Formula; Space group; Functional; Remark; Electron effective mass [m_e]
AlPdHfLi; No. 216; PBEsol; doubtful: two programs disagree under PBEsol; 0.99
IrCaLiH6; No. 216; HSE06; -; 0.50
BaMgSe2; R3m; TASK; -; 0.61
Ga2Mg2O5; No. 160; PBEsol+U; -; 0.26
ScHgRbF6; No. 149; r2SCAN; -; 0.92
SrAl2O4; Fd-3m; PBEsol; -; 0.34
KFrCl2; No. 166; PBEsol; -; 0.38
KCs4H5; No. 166; PBEsol; doubtful; 0.47
CdAgCsSe2; No. 67; r2SCAN; -; 0.28
MgCu2HfTe4; I-42m; AK13; -; 0.57
YCs2BiSeS3; Pm; LDA; -; 0.38
ScCuCl4; No. 82; PBEsol; -; 2.14
Mg2SeTe; No. 166; HSE06; -; 0.24
AgLiSO4; No. 82; r2SCAN+D3(BJ); -; 0.62
WScN3; No. 6; rev-vdW-DF2; -; 0.28
RbK2LuBr6; R3; PBEsol; -; 0.37
RbNaCdTe2; I-4m2; TPSS; -; 0.17
K4IBrCl2F4; Amm2; LAK; -; 1.21
Zn2BeMgS4; No. 160; r2SCAN; -; 0.24
Sc2Se3; No. 164; mBEEF; -; 0.64
TeSe3O8; C2; r2SCAN; doubtful; 1.97
Al4P2AsSb; No. 111; r2SCAN; -; 0.24
BaSrBiF; P4/nmm; PBEsol; doubtful; 0.61
Al3GaAs3Sb; No. 25; PBEsol; -; 0.11